Calculated properties

At the r2SCAN level, triclinic V<sub>17</sub>S<sub>32</sub> (space group P1) shows a largest atomic moment of 1.72 μB, a magnetisation of 0.27 T and a lead of parallel spins over the best other order of 7 meV per magnetic atom.

According to r2SCAN+rVV10, tetragonal La<sub>2</sub>RbO<sub>2</sub> (space group I4/mmm) (remark: the magnetic order is undecided) has a largest atomic moment of 0.07 μB, a magnetisation of 0.06 T and a size of the spin polarisation at Fermi level of 85 %.

At the r2SCAN+rVV10 level, monoclinic Ba<sub>3</sub>CsI<sub>6</sub> (space group P2<sub>1</sub>/m) shows a largest atomic moment of 0.10 μB and a magnetisation of 0.00 T.

At the r2SCAN level, Eu2Pt2O7 (space group Fd-3m) shows a largest atomic moment of 5.94 μB, a magnetisation of 1.02 T and a lead of parallel spins over the best other order of 6 meV per magnetic atom.

At the r2SCAN level, orthorhombic Hg<sub>7</sub>TiMg<sub>8</sub> (space group Pmm2) shows a largest atomic moment of 1.07 μB, a magnetisation of 0.00 T, a size of the spin polarisation at Fermi level of 0.00 % and a lead of parallel spins over the best other order of -31 meV per magnetic atom.

According to r2SCAN+U+rVV10, tetragonal Au<sub>2</sub>CuO<sub>4</sub> (space group I4<sub>1</sub>/a) has a largest atomic moment of 0.67 μB, a magnetisation of 0.14 T and a lead of parallel spins over the best other order of 1 meV per magnetic atom.

According to r2SCAN, cubic Ni<sub>6</sub>Bi<sub>4</sub>O<sub>19</sub> (space group I23) has a largest atomic moment of 0.27 μB, a magnetisation of 0.07 T, a size of the spin polarisation at Fermi level of 61 % and a lead of parallel spins over the best other order of 20 meV per magnetic atom.

At the r2SCAN level, monoclinic MnSiTe<sub>3</sub> (space group Cc) shows a largest atomic moment of 4.41 μB, a magnetisation of 0.00 T and a lead of parallel spins over the best other order of -21 meV per magnetic atom.

According to r2SCAN+U, CrSb2O6 (space group C2/c) has a largest atomic moment of 2.44 μB, a magnetisation of 0.00 T and a lead of parallel spins over the best other order of -8 meV per magnetic atom.

At the r2SCAN level, CsSc8Te10 (space group P-3) (remark: the magnetic order is undecided) shows a largest atomic moment of 0.17 μB, a magnetisation of 0.01 T, a size of the spin polarisation at Fermi level of 9 % and a lead of parallel spins over the best other order of -1 meV per magnetic atom.

At the r2SCAN level, monoclinic Al<sub>4</sub>Fe (space group C2/c) shows a largest atomic moment of 1.02 μB, a magnetisation of 0.14 T, a size of the spin polarisation at Fermi level of 8 % and a lead of parallel spins over the best other order of 9 meV per magnetic atom.

At the r2SCAN level, hexagonal Nd<sub>2</sub>La<sub>3</sub>Ge<sub>3</sub> (space group P6<sub>3</sub>/mcm) (remark: 4f moments left out) shows a largest atomic moment of 0.25 μB, a magnetisation of 0.13 T, a size of the spin polarisation at Fermi level of 36 % and a lead of parallel spins over the best other order of 8 meV per magnetic atom.

According to r2SCAN+rVV10, monoclinic YO<sub>3</sub> (space group C2/m) has a largest atomic moment of 0.56 μB, a magnetisation of 0.00 T and a lead of parallel spins over the best other order of -9.9 meV per magnetic atom.

According to r2SCAN, orthorhombic GaFe<sub>2</sub>Mn<sub>3</sub>Ge<sub>2</sub> (space group Cmcm) has a largest atomic moment of 3.51 μB, a magnetisation of 1.56 T, a size of the spin polarisation at Fermi level of 18 % and a lead of parallel spins over the best other order of 35 meV per magnetic atom.

According to r2SCAN, Lu3HfV4O12 (space group P21/m) has a largest atomic moment of 1.72 μB, a magnetisation of 0.47 T, a size of the spin polarisation at Fermi level of 100 % and a lead of parallel spins over the best other order of 5 meV per magnetic atom.

At the r2SCAN level, tetragonal Hf<sub>2</sub>Sc<sub>20</sub>Ba<sub>4</sub>Cs<sub>2</sub>Ge<sub>6</sub>N<sub>17</sub> (space group I4/mmm) (remark: the magnetic order is undecided) shows a largest atomic moment of 0.07 μB, a magnetisation of 0.02 T, a size of the spin polarisation at Fermi level of 13 % and a lead of parallel spins over the best other order of 2 meV per magnetic atom.

At the r2SCAN+U level, monoclinic Mo<sub>3</sub>YNd<sub>2</sub>Ba<sub>6</sub>O<sub>18</sub> (space group C2/m) (remark: 4f moments left out) shows a largest atomic moment of 0.52 μB, a magnetisation of 0.00 T and a lead of parallel spins over the best other order of -12 meV per magnetic atom.

At the r2SCAN+rVV10 level, Pb2Sc5Zr2N6 (space group I4/mmm) (remark: the magnetic order is undecided) shows a largest atomic moment of 0.39 μB, a magnetisation of 0.03 T, a size of the spin polarisation at Fermi level of 1 % and a lead of parallel spins over the best other order of 0.0 meV per magnetic atom.

At the r2SCAN level, LiFe7Co16Sn7P (space group I4mm) shows a largest atomic moment of 3.15 μB, a magnetisation of 1.19 T, a size of the spin polarisation at Fermi level of 100 % and a lead of parallel spins over the best other order of 81 meV per magnetic atom.

According to r2SCAN, Tl2Fe2O7 (space group Fd-3m) has a largest atomic moment of 1.86 μB, a magnetisation of 0.00 T and a lead of parallel spins over the best other order of -219.1 meV per magnetic atom.

At the r2SCAN level, Sr7LaMnNb15O48 (space group P1) (remark: the magnetic order is undecided) shows a largest atomic moment of 2.45 μB, a magnetisation of 0.04 T and a lead of parallel spins over the best other order of 0.0 meV per magnetic atom.

At the r2SCAN+U level, cubic Al<sub>4</sub>FeLiO<sub>8</sub> (space group F-43m) shows a largest atomic moment of 3.88 μB, a magnetisation of 0.00 T and a lead of parallel spins over the best other order of -19 meV per magnetic atom.

According to r2SCAN, hexagonal PdFe<sub>5</sub> (space group P6/mmm) has a largest atomic moment of 2.96 μB, a magnetisation of 2.04 T, a size of the spin polarisation at Fermi level of 68 % and a lead of parallel spins over the best other order of 76 meV per magnetic atom.

At the r2SCAN level, cubic Mn<sub>4</sub>AgSe<sub>8</sub> (space group F-43m) shows a largest atomic moment of 3.55 μB, a magnetisation of 0.52 T, a size of the spin polarisation at Fermi level of 100 % and a lead of parallel spins over the best other order of 38 meV per magnetic atom.

At the r2SCAN level, triclinic TcSn<sub>4</sub>Ti<sub>14</sub>CeO<sub>40</sub> (space group P1) shows a largest atomic moment of 1.67 μB and a lead of parallel spins over the best other order of -5 meV per magnetic atom.

According to r2SCAN, La4MgBi2 (space group I-42d) has a largest atomic moment of 0.12 μB, a magnetisation of 0.00 T, a size of the spin polarisation at Fermi level of 0.00 % and a lead of parallel spins over the best other order of -6 meV per magnetic atom.

According to r2SCAN, hexagonal HfTmN<sub>2</sub> (space group P6<sub>3</sub>/mmc) (remark: 4f moments left out; the magnetic order is undecided) has a largest atomic moment of 0.06 μB, a magnetisation of 0.05 T and a size of the spin polarisation at Fermi level of 24 %.

According to r2SCAN, cubic FeMnAs (space group F-43m) has a largest atomic moment of 3.52 μB, a magnetisation of 0.52 T and a size of the spin polarisation at Fermi level of 99 %. As measured, FeMnAs (P4/nmm) has an ordered moment of 3.6 μB (for Mn, neutron diffraction).

At the r2SCAN level, pyrochlore Ir<sub>2</sub>La<sub>2</sub>O<sub>7</sub> (remark: the magnetic order is undecided) shows a largest atomic moment of 0.35 μB, a magnetisation of 0.00 T, a size of the spin polarisation at Fermi level of 0.00 % and a lead of parallel spins over the best other order of -3 meV per magnetic atom.

According to r2SCAN, trigonal ZnIr<sub>2</sub>Ni<sub>9</sub> (space group P-3m1) has a largest atomic moment of 0.83 μB, a magnetisation of 0.70 T, a size of the spin polarisation at Fermi level of 64 % and a lead of parallel spins over the best other order of 24 meV per magnetic atom.

According to r2SCAN+rVV10, tetragonal VAs (space group I4<sub>1</sub>md) (remark: the magnetic order is undecided) has a largest atomic moment of 0.68 μB, a magnetisation of 0.00 T, a size of the spin polarisation at Fermi level of 0.00 % and a lead of parallel spins over the best other order of -4 meV per magnetic atom.

According to r2SCAN, cubic AlCo<sub>3</sub>B (space group Pm-3m) (remark: the magnetic order is undecided) has a largest atomic moment of 1.04 μB, a magnetisation of 0.00 T, a size of the spin polarisation at Fermi level of 0.00 % and a lead of parallel spins over the best other order of -4 meV per magnetic atom.